Calculations on Y4Pt4GaSn5 (space group #1) with PET-MAD-S 1.6 (machine-learned potential) yield an isotropic aggregate V_S of 2.005 km s⁻¹ and a θ_D^el of 239.4 K.
Calculations on GaAlNAs (space group #31) with PBEsol yield an isotropic aggregate V_S of 3.454 km s⁻¹ and a θ_D^el of 459.1 K.